Calculated properties

| crystal | system | functional | remark | result |
|---|---|---|---|---|
| amorphous In-Ga-Zn oxide (In:Ga:Zn = 2:1:1) | O atom (bonded to 2 In, 1 Ga and 1 Zn; 2.72 Å from the defect) at interstitial H (charge +1; as a hydroxyl; nearest metals Zn at 2.5 Å, In at 2.6 Å, In at 2.7 Å, In at 2.9 Å and In at 3.2 Å) | HSE06 on r2SCAN geometries | such values missed their lab check; a learned potential made the glass | ¹⁷O quadrupolar coupling constant C_Q -2.47 MHz |
| amorphous InGaZnO₄ | O atom (bonded to 2 Ga and 1 Zn; 3.14 Å from the defect) at an O vacancy holding one H (charge +1; as H on metal; the missing O was bonded to 1 Ga and 2 Zn; nearest metals Zn at 1.8 Å, Zn at 2.6 Å, Ga at 3.5 Å, Zn at 3.6 Å and Zn at 3.6 Å) | LAK on r2SCAN geometries | such values missed their lab check; a learned potential made the glass; includes a lasting rearrangement of the glass | ¹⁷O quadrupolar coupling constant C_Q 4.31 MHz |
| amorphous In-Ga oxide (In:Ga = 3:1) | O atom (bonded to 4 In; 3.26 Å from the defect) at interstitial H (charge +1; as a hydroxyl; nearest metals In at 2.6 Å, In at 2.6 Å, Ga at 2.8 Å, In at 2.8 Å and In at 3.2 Å) | HSE06 on r2SCAN geometries | such values missed their lab check; a learned potential made the glass; includes a lasting rearrangement of the glass | ¹⁷O quadrupolar coupling constant C_Q 1.99 MHz |
| a-In–Ga–Zn–O with cation ratio In:Ga:Zn = 5:1:3 | O atom (bonded to 2 In and 1 Ga; 3.02 Å from the defect) at an O vacancy holding two H (charge 0; as two H on metals; the missing O was bonded to 3 In and 1 Ga; nearest metals Ga at 1.9 Å, In at 2.3 Å, In at 2.3 Å, In at 2.4 Å and In at 3.5 Å) | LAK on r2SCAN geometries | such values missed their lab check; a learned potential made the glass | ¹⁷O quadrupolar coupling constant C_Q 5.58 MHz |
| a-InGaO (In:Ga = 1:5) | O atom (bonded to 1 In and 2 Ga at 1.83 to 2.08 Å), defect-free, quenched sample 1 | LAK on r2SCAN geometries | such values missed their lab check; a learned potential made the glass | ¹⁷O quadrupolar coupling constant C_Q 5.21 MHz |
| a-InGaO (In:Ga = 1:1) | O atom (bonded to 1 In and 2 Ga at 1.78 to 2.11 Å), defect-free, quenched sample 3 | HSE06 on r2SCAN geometries | such values missed their lab check; a learned potential made the glass | ¹⁷O quadrupolar coupling constant C_Q 4.13 MHz |
| a-In–Ga–Zn–O with cation ratio In:Ga:Zn = 1:4:1 | O atom (bonded to 2 Ga and 2 Zn; 2.44 Å from the defect) at an O vacancy holding one H (charge -1; as H on metal; the missing O was bonded to 3 Ga; nearest metals Ga at 1.8 Å, Ga at 2.0 Å, Ga at 2.3 Å, In at 2.8 Å and Ga at 2.9 Å) | HSE06 on r2SCAN geometries | such values missed their lab check; a learned potential made the glass; metals trap two of the electrons, and in HSE06 such forms are almost never as stable as charge +1; includes a lasting rearrangement of the glass | ¹⁷O quadrupolar coupling constant C_Q -2.49 MHz |
| a-InZnO (In:Zn = 1:2) | O atom (bonded to 2 In and 2 Zn at 1.95 to 2.23 Å), defect-free, quenched sample 2 | LAK on r2SCAN geometries | such values missed their lab check; a learned potential made the glass | ¹⁷O quadrupolar coupling constant C_Q 2.61 MHz |
| a-GaZnO (Ga:Zn = 2:1) | O atom (bonded to 2 Ga and 1 Zn; 3.09 Å from the defect) at an O vacancy holding one H (charge +1; as H on metal; the missing O was bonded to 2 Ga and 2 Zn; nearest metals Ga at 1.8 Å, Zn at 2.1 Å, Ga at 2.4 Å, Zn at 2.6 Å and Ga at 3.4 Å) | LAK on r2SCAN geometries | such values missed their lab check; a learned potential made the glass | ¹⁷O quadrupolar coupling constant C_Q 4.93 MHz |
| a-In–Ga–Zn–O with cation ratio In:Ga:Zn = 3:1:2 | O atom (neighbours Ga at 1.81 Å (which has 4 O), In at 2.08 Å (6 O), In at 2.24 Å (5 O); 3.18 Å from the defect) at interstitial H (charge -1; as H on metal; nearest metals In at 1.7 Å, In at 3.1 Å, In at 3.3 Å, Ga at 3.6 Å and Zn at 3.7 Å) | HSE06 on r2SCAN geometries | such values missed their lab check; a learned potential made the glass; usually not the lowest form at this charge | ¹⁷O quadrupolar coupling constant C_Q 3.69 MHz; η (EFG) 0.48 |
| amorphous In2O3 | O atom (bonded to 4 In at 2.06 to 2.45 Å) (the lower in coupling of 2 such), defect-free, quenched sample 2 | HSE06 on r2SCAN geometries | such values missed their lab check; a learned potential made the glass | ¹⁷O quadrupolar coupling constant C_Q 1.41 MHz |
| a-In–Ga–Zn–O with cation ratio In:Ga:Zn = 1:2:1 | O atom (bonded to 1 In, 1 Ga and 2 Zn; 2.64 Å from the defect) at an O vacancy (charge 0; the missing O was bonded to 1 In, 2 Ga and 1 Zn; nearest metals In at 1.4 Å, Ga at 1.8 Å, Zn at 2.5 Å, Ga at 2.5 Å and Ga at 3.5 Å) | LAK on r2SCAN geometries | such values missed their lab check; a learned potential made the glass | ¹⁷O quadrupolar coupling constant C_Q -2.71 MHz |
| a-In–Ga–Zn–O with cation ratio In:Ga:Zn = 2:2:1 | O atom (bonded to 3 In and 1 Zn; 3.91 Å from the defect) at interstitial H (charge +1; as a hydroxyl; nearest metals Ga at 2.5 Å, Ga at 2.5 Å, In at 2.6 Å, Ga at 2.7 Å and In at 3.1 Å) | HSE06 on r2SCAN geometries | such values missed their lab check; a learned potential made the glass | ¹⁷O quadrupolar coupling constant C_Q -2.86 MHz |
| amorphous In-Ga-Zn oxide (In:Ga:Zn = 4:1:1) | O atom (bonded to 3 In and 1 Ga at 1.93 to 2.61 Å), defect-free, quenched sample 3 | LAK on r2SCAN geometries | such values missed their lab check; a learned potential made the glass | ¹⁷O quadrupolar coupling constant C_Q 4.36 MHz |
| a-In–Ga–Zn–O with cation ratio In:Ga:Zn = 4:2:3 | O atom (bonded to 1 In and 2 Zn; to 1 In and 3 Zn without the defect; 3.29 Å from the defect) at interstitial H (charge -1; as a hydroxyl; nearest metals Ga at 2.4 Å, Zn at 2.6 Å, Zn at 2.8 Å, In at 2.9 Å and Ga at 3.0 Å) | r2SCAN | such values missed their lab check; a learned potential made the glass; metals trap two of the electrons, and in HSE06 such forms are almost never as stable as charge +1 | ¹⁷O quadrupolar coupling constant C_Q 4.05 MHz; η (EFG) 0.72 |
| amorphous In-Ga-Zn oxide (In:Ga:Zn = 1:1:2) | O atom (bonded to 1 Ga and 2 Zn; 3.70 Å from the defect) at an O vacancy (charge +2; the missing O was bonded to 1 In, 1 Ga and 2 Zn; nearest metals Zn at 2.4 Å, Zn at 2.4 Å, Ga at 2.6 Å, Zn at 3.3 Å and Ga at 3.4 Å) | r2SCAN | such values missed their lab check; a learned potential made the glass; includes a lasting rearrangement of the glass | ¹⁷O quadrupolar coupling constant C_Q 4.70 MHz; η (EFG) 0.46 |
| a-GaZnO (Ga:Zn = 1:2) | O atom (bonded to 1 Ga and 3 Zn; 3.66 Å from the defect) at an O vacancy holding two H (charge 0; as two H on metals; the missing O was bonded to 2 Ga and 1 Zn; nearest metals Ga at 1.8 Å, Zn at 2.0 Å, Zn at 2.5 Å, Zn at 2.6 Å and Zn at 3.5 Å) | r2SCAN | such values missed their lab check; a learned potential made the glass; includes a lasting rearrangement of the glass; the sign means little, as η is near 1 | ¹⁷O quadrupolar coupling constant C_Q -3.04 MHz; η (EFG) 0.92 |
| amorphous In-Ga-Zn oxide (In:Ga:Zn = 1:3:6) | O atom (bonded to 1 In and 3 Zn; 1.89 Å from the defect) at an O vacancy holding one H (charge -1; as H on metal; the missing O was bonded to 1 In and 2 Zn; nearest metals Zn at 1.8 Å, In at 2.1 Å, Zn at 2.8 Å, Zn at 2.8 Å and Zn at 3.0 Å) | r2SCAN | such values missed their lab check; a learned potential made the glass; it may ionize in a larger cell; metals trap two of the electrons, and in HSE06 such forms are almost never as stable as charge +1 | ¹⁷O quadrupolar coupling constant C_Q -1.82 MHz; η (EFG) 0.82 |
| amorphous Ga₂O₃ | O atom (bonded to 3 Ga at 1.87 to 1.98 Å), defect-free, quenched sample 4 | r2SCAN with semicore states | such values missed their lab check; a learned potential made the glass | ¹⁷O quadrupolar coupling constant C_Q 4.95 MHz |
| a-In–Ga–Zn–O with cation ratio In:Ga:Zn = 1:1:4 | O atom (bonded to 1 In and 3 Zn; 3.86 Å from the defect) at interstitial H (charge -1; as a hydroxyl; nearest metals Ga at 2.5 Å, In at 2.5 Å, In at 2.6 Å, In at 2.7 Å and Zn at 2.8 Å) | LAK on r2SCAN geometries | such values missed their lab check; a learned potential made the glass; it may ionize in a larger cell; metals trap two of the electrons, and in HSE06 such forms are almost never as stable as charge +1; includes a lasting rearrangement of the glass | ¹⁷O quadrupolar coupling constant C_Q 2.26 MHz |
| a-In–Ga–Zn–O with cation ratio In:Ga:Zn = 3:2:1 | O atom (bonded to 2 In, 1 Ga and 1 Zn; 2.81 Å from the defect) at an O vacancy holding two H (charge 0; as two H on metals; the missing O was bonded to 2 In and 1 Zn; nearest metals In at 2.0 Å, Zn at 2.3 Å, In at 2.4 Å, Ga at 2.8 Å and Ga at 3.4 Å) | HSE06 on r2SCAN geometries | such values missed their lab check; a learned potential made the glass | ¹⁷O quadrupolar coupling constant C_Q 1.89 MHz |
| a-In–Ga–Zn–O with cation ratio In:Ga:Zn = 10:1:1 | O atom (bonded to 4 In; to 3 In and 1 Zn without the defect; 2.72 Å from the defect) at interstitial H (charge -1; as a hydroxyl; nearest metals In at 2.6 Å, Ga at 2.6 Å, Ga at 2.8 Å, In at 2.8 Å and In at 3.1 Å) | LAK on r2SCAN geometries | such values missed their lab check; a learned potential made the glass; it may ionize in a larger cell; metals trap two of the electrons, and in HSE06 such forms are almost never as stable as charge +1; includes a lasting rearrangement of the glass | ¹⁷O quadrupolar coupling constant C_Q 2.89 MHz |
| amorphous In-Ga oxide (In:Ga = 2:1) | O atom (bonded to 2 In and 2 Ga; 3.90 Å from the defect) at interstitial H (charge +1; as a hydroxyl; nearest metals In at 2.5 Å, In at 2.6 Å, Ga at 2.6 Å, In at 2.6 Å and In at 2.7 Å) | HSE06 on r2SCAN geometries | such values missed their lab check; a learned potential made the glass | ¹⁷O quadrupolar coupling constant C_Q 2.06 MHz |
| amorphous In-Ga-Zn oxide (In:Ga:Zn = 1:3:2) | O atom (bonded to 2 In and 2 Ga at 1.91 to 2.18 Å), defect-free, quenched sample 5 | HSE06 on r2SCAN geometries | such values missed their lab check; a learned potential made the glass | ¹⁷O quadrupolar coupling constant C_Q -0.76 MHz |